At the r²SCAN-D4/SMD//B3LYP-D4 with no outer waters level, the aqueous half-reaction [MoOCl2(OH)2(H2O)]⁻ + H⁺ + e⁻ ⇌ [MoCl2(OH)3(H2O)]⁻ (remark: the same calculation in ωB97M-V/SMD missed its lab check; the method's mean absolute error on like measurements is 0.26 V) shows a standard reduction potential E° versus the standard hydrogen electrode of -0.39 V.
At the RPBE-D3//r²SCAN+rVV10 level, hexafluoroacetylacetone (enol) adsorbed on fluorinated monoclinic HfO2(001), with 7.6 bridging F per nm² (molecularly adsorbed at 0.95 per nm²) (remark: not checked against measurements; one of several forms of this termination; the surface is metastable, as it has a lower form; at best metastable, as a reacted form is lower in r2SCAN+rVV10) shows a ΔE_ads (negative means binding) of -0.18 eV.
According to LAK on r²SCAN geometries, ZnO (P63mc) with F on 1.39% of the O sites (5.9×10²⁰ cm⁻³) (periodic array of neutral dopants, at the undoped r2SCAN lattice, no spin-orbit coupling) (remark: not checked against measurements) has an rms electron–impurity matrix element times supercell volume at momentum transfer 0.40 Å⁻¹, 0.54 eV from the band edge of 80 eV Å³.
According to r²SCAN, Co substituting for Ru at the metastable form of the coincidence interface of RuAl(110) with O-terminated α-quartz SiO2(0001) (substitutional solute on the Ru sublattice at 0.5 Å from the interfacial plane, 1.26 nm² per solute, 10:6 supercell matching, rotation 0°, in-plane strain in SiO₂ of 1.1% and -1%) (remark: not checked against measurements; an idealized interface, with no sites tried inside the SiO2; the partner has distorted; the clean interface may be only metastable; the host has moments that may be an artifact; the interface was relaxed in a higher electronic state) has a solute binding energy relative to a substitutional site in bulk RuAl, negative if bound of -0.91 eV.
At the r²SCAN level, AlN (wurtzite), Ca content 16.7% and Sn content 16.7% of cation sites (fully relaxed, single Al₃₂Ca₈Sn₈N₄₈ SQS) (remark: the same calculation in r2SCAN+rVV10 missed its lab check) shows a high-frequency relative permittivity ε_∞ perpendicular to c of 4.93 and an extraordinary component of the high-frequency dielectric tensor, E ∥ c of 5.10.
At the rev-vdW-DF2 level, the reaction Rh(acac)(CO)2* + H* → Rh(CO)2* + Hacac* on Rh(111) (Hacac: acetylacetone (enol), acac: acetylacetonate) (remark: this method missed its lab check; the saddle is only one stage's, and another may be higher; DFT didn't follow the whole path) shows an activation energy relative to the separately adsorbed reactants of 1.30 eV.
At the HSE06 on r²SCAN geometries level, an O atom (bonded to 1 In and 3 Zn; 3.70 Å from the defect) at interstitial H (charge -1; as a hydroxyl; nearest metals Zn at 2.4 Å, Ga at 2.5 Å, In at 2.7 Å, In at 2.7 Å and In at 2.7 Å) in amorphous In-Ga-Zn oxide (In:Ga:Zn = 2:1:3) (remark: such values missed their lab check; a learned potential made the glass; metals trap two of the electrons, and in HSE06 such forms are almost never as stable as charge +1; includes a lasting rearrangement of the glass) shows a C_Q (e²qQ/h) of ¹⁷O of -3.07 MHz.
At the ωB97M-V/SMD//B3LYP-D4 with no outer waters level, aqueous [WO3(C6H4O2)(H2O)]²⁻ (distorted octahedral, singlet, ligand bound by 2 phenolic O; ligand, in any protonation state: catecholate) shows a HOMO level of -7.421 eV, an ε_LUMO (orbital may be diffuse) of 0.999 eV, a Gibbs energy of solvation in a continuum solvent of -871.2 kJ mol⁻¹ and a total dipole moment (COM origin) of 12.12 D.
At the r²SCAN ΔSCF on r²SCAN+rVV10 geometries level, a Zn atom (in C2H5Zn; bonded to C, and to 3 Mo of the surface) of reacted ZnEt2 (split into C2H5Zn (on Mo) and C2H5 (on Mo)) on Mo(110), with half a layer of O in threefold hollows (2×1) (coverage 0.89 per nm²) (remark: its lab check passed, but had no case like this; its calibration, in a metal, may not carry over; other products may be lower) shows a Zn 2p3/2 core-level binding energy relative to E_F (calibrated against one experimental peak) of 1021.39 eV.
According to HSE06 ΔSCF on r²SCAN+rVV10 geometries, a C atom (bonded to O and 2 C; C-O 1.27 Å, C-C 1.39 to 1.54 Å) of intact adsorbed hexafluoroacetylacetone (enol) on a-Al₂O₃ (7.2 OH/nm²) (areal coverage of 0.90 per square nanometer) (remark: not checked against measurements; one small patch, and a learned potential made the glass; the surface is metastable, as it has a lower form; less sure, as electrons probably drifted into a level that the hole pulls down) has a C 1s core-level shift vs. gas-phase hexafluoroacetylacetone (reference C bonded to O and 2 C, 1.31, 1.36 and 1.52 Å from its non-H neighbours) of -0.79 eV.
According to LDA, AlN (wurtzite), Mg content 25% and Ta content 12.5% of cation sites ((0001)-oriented film at -1% biaxial strain, single Al₃₀Mg₁₂Ta₆N₄₈ special quasirandom structure, monodomain) (remark: the same calculation in r2SCAN+rVV10 missed its lab check) has an effective thin-film piezoelectric coefficient d33,f (substrate-clamped, along the surface normal) of 8.08 pm/V.
According to HSE06, tetragonal (P42/nmc) Hf0.5Zr0.5O2 with Ho on 6.25% of the cation sites and compensating vacancies on 1.56% of the O sites (stress-free, one quasi-random Hf15Zr15Ho2O63 cell) (remark: the same calculation in r2SCAN+rVV10 missed its lab check) has a direction-averaged clamped-strain static permittivity of 50.7, a smallest principal component of the clamped static dielectric tensor of 20.7, a median principal value of the static relative permittivity tensor, constant strain of 59.4 and a largest principal low-frequency dielectric constant, clamped (fixed strain) of 72.0.
According to rev-vdW-DF2//r²SCAN+rVV10, (cyclopentadienyl)trimethoxohafnium adsorbed on a full inhibitor layer of (dimethylamino)trimethylsilane (bound by SiMe3(NMe2) + H* → SiC3H9* + C2H7N; 2.8 per nm²) on a-SiO₂ (4.1 OH/nm²) (surface cell area 1.45 nm²) (remark: not checked against measurements; one patch of a glass that a learned potential made; the slab has a lower form) has an adsorption energy for molecular (undissociated) adsorption, negative if favourable of -0.58 eV.
At the ωB97M-V//r²SCAN+rVV10 level, the reaction Hf* + F* + H2(g) → HfH* + HF(g) at a top Hf atom (originally bonded to 6 F) on amorphous HfF4 (1.39 nm² cell) (remark: not checked against measurements; one site of one small amorphous model) shows a ΔE_uptake of the ligand of 2.18 eV.
At the harmonic transition-state theory on rev-vdW-DF2 level, *Al(CH₃)₃Cl + *Ta(CH₃)₃Cl → *Ta(CH₃)₄Cl + *Al(CH₃)₂Cl on Al-terminated Al₃Ta(110) (remark: this method missed its lab check on barriers; only an estimate, as no saddle converged) shows a log10 of the forward reaction rate per site in s⁻¹ at unit coverages and 200 °C of -4.5, a log10 of the forward reaction rate per site in s⁻¹ at unit coverages and 300 °C of -1.8, a log10 of the forward reaction rate per site in s⁻¹ at unit coverages and 400 °C of 0.2 and a log₁₀(k_−1/s⁻¹), reverse step, per site with θ = 1 for each reacting adsorbate, T = 300 °C of 3.3.
At the r²SCAN with HSE06 band edges level, a ruthenium atom occupying a silicon lattice site in ordered Ge₀.₂₅Si₀.₇₅ (P4̄m2) (ordered alloy, Wyckoff 1c, site coordination 4 Si, d_avg = 2.36 Å, all Δμ = 0 vs. the pure elements) (remark: not checked against measurements) shows a formation energy with the Fermi level at midgap of 0.81 eV and a favoured charge state with the Fermi energy at the middle of the band gap of 0.00 e.
At the PBEsol on r²SCAN geometries level, the (0001) ESF in InN (P6₃mc) (remark: not checked against measurements) shows a planar fault energy of 103 mJ/m².
According to r²SCAN, an O atom (bonded to 1 Ga and 2 Zn; 2.81 Å from the defect) at an O vacancy holding two H (charge +2; as one H on metal and a hydroxyl; the missing O was bonded to 3 Ga; nearest metals Ga at 1.6 Å, Ga at 2.1 Å, Ga at 2.7 Å, Ga at 2.9 Å and In at 3.4 Å) in amorphous InGaZnO4 (cooled at 3 K/ps) (remark: such values missed their lab check; a learned potential made the glass; includes a lasting rearrangement of the glass) has a C_Q (e²qQ/h) of ¹⁷O of 2.98 MHz and a quadrupolar asymmetry parameter η_Q of 0.18.
At the r²SCAN level, gamma-ZrNiH₃ (axes a < c < b) shows a lattice parameter along the a axis of 3.505 Å, a b-axis lattice constant of 10.461 Å and a cell length c of 4.297 Å.
At the r²SCAN level, O trapped at a vacancy of Ta in TaC (Fm-3m) (O next to 5 Ta, host C displaced off the lattice sites, including the vacancy's formation, O taken from H2O with release of H2, removed Ta referred to the pure element) (remark: not checked against measurements) shows an E_sol (no ZPE) of 5.02 eV and a ZPE-corrected solution energy of 4.78 eV.
At the HSE06 on r²SCAN geometries level, a Ga atom (bonded to 4 O at 1.82 to 1.88 Å) (the higher in coupling of 2 such) in amorphous 2:3:1 indium-gallium-zinc oxide (quenched structure 1, no defects) (remark: such values missed their lab check; a learned potential made the glass; the sign means little, as η is near 1) shows a ⁷¹Ga QCC (C_Q) of 15.4 MHz.
At the r²SCAN+rVV10 level, a freestanding (110)-oriented monoclinic ZrO₂ (P21/c) thin film with a thickness of 8 cation layers (1 HF adsorbed on each surface per 39 Å² cell) (remark: not checked against measurements) shows a bond length averaged over cation layer 1 as counted from each of the two surfaces of 2.088 Å, a bond length averaged over cation layer 2 as counted from each of the two surfaces of 2.147 Å, a bond length averaged over cation layer 3 as counted from each of the two surfaces of 2.136 Å and a bond length averaged over cation layer 4 as counted from each of the two surfaces of 2.142 Å.
At the RPBE on r²SCAN geometries level, an extra Ru atom in amorphous Ru72B28 (relaxed from the largest voids, mean over sites) (remark: not checked against measurements; a learned potential made the glass; other atoms move most in some hops; a lower path may be missing) shows an insertion energy at the transition state of the easiest hop, with respect to bulk Ru of 2.49 eV.
At the DD-PBE0 on HSE06 geometries level, a carbon atom occupying an oxygen lattice site adjacent to an oxygen vacancy defect in monoclinic Ga₂O₃ (charge +1, spin 1/2, on the O site with 3 Ga at a mean 1.91 Å and the O site with 4 Ga at a mean 2.01 Å, about Cs symmetry, nucleus: Ga with 4 O at 1.84 to 1.88 Å, 3.17 Å from the atom with the most spin) (remark: this charge is never the stable one) shows a C_Q(⁶⁹Ga) of 20.1 MHz and a spin-up minus spin-down electron count in the atom's Voronoi cell of 0.003 electrons.